Cu3 Sn1 (No. 194), under 3 GPa pressure / LDA (remark: doubtful: it includes the strain energy of another functional's geometry) / ΔH relative to Pmmn -3.280 meV/atom